DFT results

[WC] Ti, (10-10) film, about 11 Å thick, with Ta for the outermost Ti: density of states N(E) averaged over approximately E_F ± 0.2 eV = 1.284 states/eV per atom